With DFT-PBEsol, we obtain for α-AgGaO2 (space group R-3m, no. 166) a ΔEf of -1.33 eV atom⁻¹.

With hybrid DFT (HSE06), we obtain for TaNb3CN (space group Imm2, no. 44) (remark: doubtful: it includes the strain energy of another functional's geometry) a ΔEf of -0.71 eV atom⁻¹.

With hybrid DFT (HSE06), we obtain for LiSnSb (space group P3m1, no. 156) (remark: doubtful: it includes the strain energy of another functional's geometry) a ΔEf of -0.21 eV atom⁻¹.

With vdW-DF3-opt1, we obtain for Rb2Mg2PBi (space group P4mm, no. 99) (remark: doubtful: it includes the strain energy of another functional's geometry) a ΔEf of -0.58 eV atom⁻¹.

With hybrid DFT (HSE06), we obtain for Co2NiMgN (space group P4/mmm, no. 123) (remark: doubtful: the cell isn't fully relaxed) a ΔEf of -0.22 eV atom⁻¹.

Calculations on KNaPH (space group P3m1, no. 156) with RPA@r2SCAN yield a ΔEf of -0.42 eV atom⁻¹.

With DFT (r2SCAN), we obtain for Mg4PAsI2 (space group P2/m, no. 10) a ΔEf of -0.94 eV atom⁻¹.

With DFT-PBEsol, we obtain for RuRhCdSn (space group F-43m) a ΔEf of -0.15 eV atom⁻¹.

With optPBE-vdW, we obtain for Zn3Se2Te (space group P3m1, no. 156) a ΔEf of -0.61 eV atom⁻¹.

With DFT (r2SCAN), we obtain for MgRhCu2 (space group I4/mmm, no. 139) a ΔEf of -0.13 eV atom⁻¹.

With DFT-PBEsol, we obtain for SnAuAgIn (space group P4_2/mmc, no. 131) a ΔEf of -0.02 eV atom⁻¹.

Calculations on Cd2Zn2SSe3 (space group P3m1, no. 156) with hybrid DFT (HSE06) (remark: doubtful: it includes the strain energy of another functional's geometry) yield a ΔEf of -0.79 eV atom⁻¹.

With PET-OMAD-S (machine-learned potential), we obtain for HfPt2Cu (space group I4/mmm, no. 139) a ΔEf of -0.88 eV atom⁻¹.

Calculations on HgP2 (space group I4_122, no. 98) with hybrid DFT (HSE06) (remark: doubtful: it includes the strain energy of another functional's geometry) yield a ΔEf of 0.01 eV atom⁻¹.

Calculations on BaYPd2P2 (space group P-3m1, no. 164) with PET-OMat-S (machine-learned potential) yield a ΔEf of -1.14 eV atom⁻¹.

With DFT (r2SCAN), we obtain for Cs2BaZn2Se4 (space group C2/m) a ΔEf of -1.40 eV atom⁻¹.